compound & symmetry & theory & result \\
\hline
SrW2O6 & Pnma & HSE06 hybrid DFT & density 7.72 g/cc; E_hull (compound itself excluded from the hull) 99 meV/atom \\
SrCu9Sn4 & I4/mcm & r2SCAN meta-GGA & density 8.18 g/cc; E_hull (compound itself excluded from the hull) -13 meV/atom; cohesive energy of the solid 3.71 eV/atom; DOS at EF 0.18 per eV per atom \\
Mg2Ga4Ge & I4/mmm & r²SCAN+rVV10 & density 5.10 g/cc; E_hull (compound itself excluded from the hull) 51 meV/atom; cohesive energy of the solid 2.93 eV/atom; DOS at EF 0.22 per eV per atom \\
WC-type osmium monoboride & - & r2SCAN meta-GGA & density 16.18 g/cc; E_hull (compound itself excluded from the hull) -16 meV/atom; cohesive energy of the solid 7.36 eV/atom; DOS at EF 0.24 per eV per atom \\